r²SCAN+rVV10 run on ScIn2I5 (space group Cm) finished: quadrupole coupling size (In) = 79.8 MHz, highest NQR line (In) = 12.4 MHz